Simulation summary

* orthorhombic BeCd3Te2Se2 [Cmm2]: PBEsol+D3(BJ) formation energy from the elements -0.37 eV/atom